DFT results

1. gas-phase reaction Hf(allyl)(NMe2)3 → Hf(NMe2)3 + allyl: a collision-limit estimate on r²SCAN-D4//PBE0-D3(BJ) (remark: not checked against measurements) upper bound on log10(k∞/s⁻¹) at 200 °C -9.4, upper bound on log10(k∞/s⁻¹) at 300 °C -4.4, upper bound on log10(k∞/s⁻¹) at 400 °C -0.9
2. gas-phase reaction ZnCl(OMe) → ZnCl + OMe: a collision-limit estimate on ωB97M-V//PBE0-D3(BJ) (remark: not checked against measurements) upper bound on log10(k∞/s⁻¹) at 200 °C -19.0, upper bound on log10(k∞/s⁻¹) at 300 °C -12.6, upper bound on log10(k∞/s⁻¹) at 400 °C -8.1
3. gas-phase reaction SbCl → Sb + Cl: a collision-limit estimate on ωB97M-V//PBE0-D3(BJ) (remark: not checked against measurements) upper bound on log10(k∞/s⁻¹) at 200 °C -19.2, upper bound on log10(k∞/s⁻¹) at 300 °C -13.3, upper bound on log10(k∞/s⁻¹) at 400 °C -9.2
4. gas-phase reaction Ba(hfac)2 → Ba(hfac) + hfac, hfac: hexafluoroacetylacetonato: a collision-limit estimate on PBE0-D3(BJ) (remark: not checked against measurements) upper bound on log10(k∞/s⁻¹) at 200 °C -30.6, upper bound on log10(k∞/s⁻¹) at 300 °C -21.6, upper bound on log10(k∞/s⁻¹) at 400 °C -15.3
5. gas-phase reaction AlCl3(OH2) → AlCl3 + H2O: a collision-limit estimate on r²SCAN-D4//PBE0-D3(BJ) (remark: not checked against measurements) upper bound on log10(k∞/s⁻¹) at 200 °C 4.2, upper bound on log10(k∞/s⁻¹) at 300 °C 6.3, upper bound on log10(k∞/s⁻¹) at 400 °C 7.8
6. the gas-phase reaction AsHMe2 → AsMe2 + H: a collision-limit estimate on ωB97M(2)//PBE0-D3(BJ) (remark: not checked against measurements) upper bound on log10(k∞/s⁻¹) at 200 °C -17.1, upper bound on log10(k∞/s⁻¹) at 300 °C -11.2, upper bound on log10(k∞/s⁻¹) at 400 °C -7.1
7. gas-phase reaction Fe(mmp)2 → Fe(mmp) + mmp, mmp: 1-methoxy-2-methyl-2-propoxo: a collision-limit estimate on r²SCAN-D4//PBE0-D3(BJ) (remark: not checked against measurements) upper bound on log10(k∞/s⁻¹) at 200 °C -26.2, upper bound on log10(k∞/s⁻¹) at 300 °C -18.0, upper bound on log10(k∞/s⁻¹) at 400 °C -12.2
8. gas-phase reaction Zr(NMe2)3(StBu) → Zr(NMe2)3 + StBu: a collision-limit estimate on ωB97M-V//PBE0-D3(BJ) (remark: not checked against measurements) upper bound on log10(k∞/s⁻¹) at 200 °C -22.6, upper bound on log10(k∞/s⁻¹) at 300 °C -15.2, upper bound on log10(k∞/s⁻¹) at 400 °C -9.9
9. gas-phase reaction CuCl(vtms) → CuCl + SiMe3(vinyl), vtms: vinyltrimethylsilane: a collision-limit estimate on ωB97M(2)//PBE0-D3(BJ) (remark: not checked against measurements) upper bound on log10(k∞/s⁻¹) at 200 °C -4.2, upper bound on log10(k∞/s⁻¹) at 300 °C -0.3, upper bound on log10(k∞/s⁻¹) at 400 °C 2.4
10. gas-phase reaction W(CO)5(NMe3) → W(CO)4(NMe3) + CO: a collision-limit estimate on PBE0-D3(BJ) (remark: not checked against measurements) upper bound on log10(k∞/s⁻¹) at 200 °C -0.4, upper bound on log10(k∞/s⁻¹) at 300 °C 3.1, upper bound on log10(k∞/s⁻¹) at 400 °C 5.5
11. gas-phase reaction ScCp2(tBu) → ScCp2 + tBu: a collision-limit estimate on CCSD(T)//PBE0-D3(BJ) (remark: not checked against measurements) upper bound on log10(k∞/s⁻¹) at 200 °C -3.3, upper bound on log10(k∞/s⁻¹) at 300 °C 0.9, upper bound on log10(k∞/s⁻¹) at 400 °C 3.8
12. gas-phase reaction TiI(OMe)3 → Ti(OMe)3 + I: a collision-limit estimate on ωB97M-V//PBE0-D3(BJ) (remark: not checked against measurements; unsure, as CCSD(T) disagrees) upper bound on log10(k∞/s⁻¹) at 200 °C -9.0, upper bound on log10(k∞/s⁻¹) at 300 °C -4.2, upper bound on log10(k∞/s⁻¹) at 400 °C -0.8
13. gas-phase reaction [GaH2(vinyl)]2 → 2 GaH2(vinyl): a collision-limit estimate on CCSD(T)//PBE0-D3(BJ) (remark: not checked against measurements) upper bound on log10(k∞/s⁻¹) at 200 °C 9.0, upper bound on log10(k∞/s⁻¹) at 300 °C 10.8, upper bound on log10(k∞/s⁻¹) at 400 °C 12.1
14. gas-phase reaction W(O)Me4 → W(O)Me3 + Me: a collision-limit estimate on CCSD(T)//PBE0-D3(BJ) (remark: not checked against measurements) upper bound on log10(k∞/s⁻¹) at 200 °C -1.2, upper bound on log10(k∞/s⁻¹) at 300 °C 2.4, upper bound on log10(k∞/s⁻¹) at 400 °C 4.9
15. gas-phase reaction BMeF2 → BMeF + F: a collision-limit estimate on PBE0-D3(BJ) (remark: not checked against measurements) upper bound on log10(k∞/s⁻¹) at 200 °C -59.7, upper bound on log10(k∞/s⁻¹) at 300 °C -46.2, upper bound on log10(k∞/s⁻¹) at 400 °C -36.7
16. gas-phase reaction Mg(dmp)2 → Mg(dmp) + dmp, dmp: 3-dimethylaminopropyl: a collision-limit estimate on r²SCAN-D4//PBE0-D3(BJ) (remark: not checked against measurements) upper bound on log10(k∞/s⁻¹) at 200 °C -10.8, upper bound on log10(k∞/s⁻¹) at 300 °C -5.1, upper bound on log10(k∞/s⁻¹) at 400 °C -1.2
17. the gas-phase reaction InH3(OH2) → InH3 + H2O: a collision-limit estimate on ωB97M(2)//PBE0-D3(BJ) (remark: not checked against measurements) upper bound on log10(k∞/s⁻¹) at 200 °C 10.5, upper bound on log10(k∞/s⁻¹) at 300 °C 11.3, upper bound on log10(k∞/s⁻¹) at 400 °C 11.8
18. gas-phase reaction [Cd(OtBu)2]2 → 2 Cd(OtBu)2: a collision-limit estimate on ωB97M(2)//PBE0-D3(BJ) (remark: not checked against measurements) upper bound on log10(k∞/s⁻¹) at 200 °C 1.6, upper bound on log10(k∞/s⁻¹) at 300 °C 5.0, upper bound on log10(k∞/s⁻¹) at 400 °C 7.3
19. the gas-phase reaction AlCl2(OSiMe3) → AlCl2 + OSiMe3: a collision-limit estimate on ωB97M-V//PBE0-D3(BJ) (remark: not checked against measurements) upper bound on log10(k∞/s⁻¹) at 200 °C -42.2, upper bound on log10(k∞/s⁻¹) at 300 °C -31.4, upper bound on log10(k∞/s⁻¹) at 400 °C -23.9
20. the gas-phase reaction [AlH2(OMe)]2 → 2 AlH2(OMe): a collision-limit estimate on CCSD(T)//PBE0-D3(BJ) (remark: not checked against measurements) upper bound on log10(k∞/s⁻¹) at 200 °C -7.7, upper bound on log10(k∞/s⁻¹) at 300 °C -2.9, upper bound on log10(k∞/s⁻¹) at 400 °C 0.4
21. the gas-phase reaction SnCl3I → SnCl3 + I: a collision-limit estimate on r²SCAN-D4//PBE0-D3(BJ) (remark: not checked against measurements) upper bound on log10(k∞/s⁻¹) at 200 °C -8.0, upper bound on log10(k∞/s⁻¹) at 300 °C -3.6, upper bound on log10(k∞/s⁻¹) at 400 °C -0.6
22. gas-phase reaction SiMe4 → SiMe3 + Me: a collision-limit estimate on ωB97M(2)//PBE0-D3(BJ) (remark: not checked against measurements) upper bound on log10(k∞/s⁻¹) at 200 °C -24.2, upper bound on log10(k∞/s⁻¹) at 300 °C -16.7, upper bound on log10(k∞/s⁻¹) at 400 °C -11.4
23. gas-phase reaction PtBr2 → PtBr + Br: a collision-limit estimate on CCSD(T)//PBE0-D3(BJ) (remark: not checked against measurements; spin-orbit coupling is treated only roughly; the program warned about an electronic state) upper bound on log10(k∞/s⁻¹) at 200 °C -14.3, upper bound on log10(k∞/s⁻¹) at 300 °C -8.8, upper bound on log10(k∞/s⁻¹) at 400 °C -5.0
24. the gas-phase reaction GeF2 → GeF + F: a collision-limit estimate on CCSD(T)//PBE0-D3(BJ) (remark: not checked against measurements) upper bound on log10(k∞/s⁻¹) at 200 °C -43.8, upper bound on log10(k∞/s⁻¹) at 300 °C -33.3, upper bound on log10(k∞/s⁻¹) at 400 °C -26.0
25. gas-phase reaction AlH2(NEt2) → AlH(NEt2) + H: a collision-limit estimate on r²SCAN-D4//PBE0-D3(BJ) (remark: not checked against measurements) upper bound on log10(k∞/s⁻¹) at 200 °C -20.5, upper bound on log10(k∞/s⁻¹) at 300 °C -13.9, upper bound on log10(k∞/s⁻¹) at 400 °C -9.3
26. the gas-phase reaction SiMe3(NiPr2) → SiMe3 + NiPr2: a collision-limit estimate on r²SCAN-D4//PBE0-D3(BJ) (remark: not checked against measurements) upper bound on log10(k∞/s⁻¹) at 200 °C -17.8, upper bound on log10(k∞/s⁻¹) at 300 °C -11.2, upper bound on log10(k∞/s⁻¹) at 400 °C -6.6
27. gas-phase reaction [GaCl2(NMe2)]2 → 2 GaCl2(NMe2): a collision-limit estimate on CCSD(T)//PBE0-D3(BJ) (remark: not checked against measurements) upper bound on log10(k∞/s⁻¹) at 200 °C -6.5, upper bound on log10(k∞/s⁻¹) at 300 °C -1.8, upper bound on log10(k∞/s⁻¹) at 400 °C 1.5
28. gas-phase reaction InH3(NMe3) → InH3 + NMe3: a collision-limit estimate on PBE0-D3(BJ) (remark: not checked against measurements) upper bound on log10(k∞/s⁻¹) at 200 °C 7.7, upper bound on log10(k∞/s⁻¹) at 300 °C 9.3, upper bound on log10(k∞/s⁻¹) at 400 °C 10.4
29. gas-phase reaction GaCl2(NSi2H6) → GaCl2 + NSi2H6, NSi2H6: disilylamido: a collision-limit estimate on ωB97M(2)//PBE0-D3(BJ) (remark: not checked against measurements) upper bound on log10(k∞/s⁻¹) at 200 °C -23.7, upper bound on log10(k∞/s⁻¹) at 300 °C -16.2, upper bound on log10(k∞/s⁻¹) at 400 °C -10.9
30. gas-phase reaction Zr(tBu)4 → Zr(tBu)3 + tBu: a collision-limit estimate on r²SCAN-D4//PBE0-D3(BJ) (remark: not checked against measurements) upper bound on log10(k∞/s⁻¹) at 200 °C -2.7, upper bound on log10(k∞/s⁻¹) at 300 °C 1.5, upper bound on log10(k∞/s⁻¹) at 400 °C 4.5
31. gas-phase reaction [InMe2(NEtMe)]2 → 2 InMe2(NEtMe): a collision-limit estimate on ωB97M(2)//PBE0-D3(BJ) (remark: not checked against measurements) upper bound on log10(k∞/s⁻¹) at 200 °C -1.8, upper bound on log10(k∞/s⁻¹) at 300 °C 2.1, upper bound on log10(k∞/s⁻¹) at 400 °C 4.8
32. gas-phase reaction MoEtCl5 → MoCl5 + Et: a collision-limit estimate on ωB97M-V//PBE0-D3(BJ) (remark: not checked against measurements; unsure, as CCSD(T) disagrees; at the collision or kT/h limit) upper bound on log10(k∞/s⁻¹) at 200 °C 13.0